Within HSE06, AgHg2AlTe4 in I-42m is found to have a calculated Eg of 0.9 eV.
cubic NiPtBe2 in Fm-3m was studied in r2SCAN, where its density equals 11.21 g/cm³, its ΔE vs. competing phases equals -31 meV/atom, its atomisation energy per atom equals 5.13 eV atom⁻¹ and its N(EF) equals 0.36 per eV per atom.
Be-site Li (LiBe) in monoclinic BePtBr6 in Cm was studied in r2SCAN+rVV10, against HSE06's band edges (remark: relaxed again to a b axis 9% shorter than its try's), where its energy separation between the deepest defect level and the nearest band edge equals 0.51 eV, its EC − ED equals 1.09 eV and its acceptor level position above Ev equals 0.77 eV.
orthorhombic CrRuB8 in P21212 was studied in r2SCAN, where its rigidity modulus equals 225 GPa and its Young's modulus of elasticity equals 527 GPa.
Within r2SCAN, rhombohedral GaGeSe in R-3m is found to have a ΔEf of -0.5 eV atom⁻¹.
rhombohedral TiTa4N5(01-18) in R-3m was studied in r2SCAN, where its surface formation energy equals 2.7 J/m2.
Within r2SCAN, rhombohedral MgZrF6 in R-3 is found to have an atomic volume of 15 A^3/atom.
Within r2SCAN+rVV10, GeSi4C5 in P63mc is found to have an atomic volume of 11 A^3/atom.
Cs2MgS3 in P-1 was studied in Slack's formula on r2SCAN+rVV10's elastic constants, where its lattice thermal conductivity at 300 K from the Slack model equals 0.5 W/(m·K).
tetragonal LiAgCdGeS4 in I-4 was studied in HSE06 with spin-orbit coupling, where its Eg,dir − Eg (HSE06+SOC) equals 0.06 eV and its HSE06 band gap reduction due to spin-orbit coupling equals 0.01 eV.
Within r2SCAN, a neutral Ti vacancy in Ti33Ge2Si13 in I422 (Ti-rich) is found to have a formation energy of 0.1 eV.
Within r2SCAN+rVV10, trigonal Pt11Te13 in P3m1 is found to have a net magnetic moment μ of 0.0 μ_B/atom.